crystal, method, valence band step from the substrate to the film [eV], conduction band step from the substrate to the film [eV]
KI(110) on a Lu2O3(110) substrate, r2SCAN+rVV10 with HSE06 band edges, 0.0843, -0.921
GaSe(0001) (P63/mmc) on a TeO2(110) substrate, r2SCAN+rVV10 with HSE06 band edges, 0.635, -1.70
OsSb2(010) on a CaPdF6(01-12) substrate, r2SCAN+rVV10 with HSE06 band edges, 3.23, -0.322
cubic HfO2(111) on a MgF2(100) substrate, r2SCAN+rVV10 with HSE06 band edges, 3.06, -1.14
Mg2SiO4(100) on a MoSe2(0001) substrate, r2SCAN+rVV10 with HSE06 band edges, -1.06, 4.32
SrP(10-10) on a CuInS2(101) substrate, r2SCAN+rVV10 with HSE06 band edges, 0.341, 0.289
LaOCl(001) on a Ge(100) substrate, r2SCAN+rVV10 with HSE06 band edges, -2.46, 2.47
LiNbO2(0001) on a ferroelectric orthorhombic HfO2(210) substrate, r2SCAN+rVV10 with HSE06 band edges, 3.78, 0.0958
"hexagonal MoS2(0001) on a MgF2(100) substrate, lattice match 2", r2SCAN+rVV10 with HSE06 band edges, 5.94, -2.25
InP(110) on an As2S3(010) substrate, r2SCAN+rVV10 with HSE06 band edges, 0.998, -0.324
Pm-3m CsPbCl3(100) on Fm-3m NaCl(100), r2SCAN+rVV10 with HSE06 band edges, 2.72, -2.41
"Ge(110) on a NaInS2(10-14) substrate, lattice match 2", r2SCAN+rVV10 with HSE06 band edges, 2.65, 0.519